V_Al near the SiO₂/Al₀.₂₅Ga₀.₇₅N interface on the polar faces of Al₀.₂₅Ga₀.₇₅N, interface 1 (SiO₂ against metal-polar (0001) Al₀.₂₅Ga₀.₇₅N), 3.1 Å into Al₀.₂₅Ga₀.₇₅N, bonded to 4 N by HSE06 (remark: one site in one model; this method missed its lab check; includes rebonding) -> vertical trap level above EV of Al₀.₂₅Ga₀.₇₅N, charge state 0 → -1 2.16 eV, reorganisation energy released in charge state -1 after vertical charge transition from 0 0.86 eV, vertical trap level above EV of Al₀.₂₅Ga₀.₇₅N, charge state -1 → 0 0.58 eV, reorganisation energy released in charge state 0 after vertical charge transition from -1 0.71 eV, ΔQ = (Σ mi ΔR_i²)^½ between charge states 0 and -1 12.2 amu^½ Å